Compound & Case & Method & Remark & Result \\
\hline
O vacancy occupied by two H in amorphous In-Ga oxide with In:Ga = 1:5 & Fermi level at the conduction band minimum, against ½O2 and ½H2 & HSE06 (relaxed in HSE06) & a learned potential made the glass; not checked against measurements & SD of E$_{form}$ over sites (charge state +2) 0.49 eV \\
hydroxylated monoclinic ZrO2(-111), with 4.5 bridging OH per nm² & surface O atom (bonded to 3 Zr, and to Si of the adsorbate; 1.1 Å below the adsorbate-free surface's top heavy atom) beside intact adsorbed SiH2(NEt2)2, coverage 0.75 per nm² & r2SCAN on r2SCAN+rVV10 geometries & a bond of the surface opens & ground-state QTAIM charge of O -1.51 e; q$_{Bader}$(O) with the core hole (hole charge included) -0.92 e \\
[AsO(C$_{2}$H$_{3}$O$_{2}$)(OH)]- in aqueous media & trigonal pyramidal, singlet, ligand bound by 1 carboxyl O; ligand, in any protonation state: acetate & ωB97M-V/SMD//B3LYP-D4 with 12 explicit outer waters & - & net IAO charge on the outer-sphere waters -0.37 e \\
hydroxyl-terminated hexagonal La$_{2}$O$_{3}$(0001) with a surface OH density of 10.0 nm⁻² & surface O atom (bonded to H and 2 La, and to C of the adsorbate; donating an H bond to O; 0.1 Å above the adsorbate-free surface's top heavy atom) beside intact adsorbed HCOOH, coverage 0.83 per nm² & r2SCAN+rVV10 & one of several forms of this termination; the surface is metastable, as it has a lower form; at best metastable, as a reacted form is lower; a bond of the surface opens & interatomic distance between bonded O and H atoms 0.98 Å; shortest O–La bond length 2.84 Å; O-La bond length (max) 2.88 Å; bond length between surface O and adsorbate C 1.51 Å; H···O distance as donor D in D–H···O 2.02 Å \\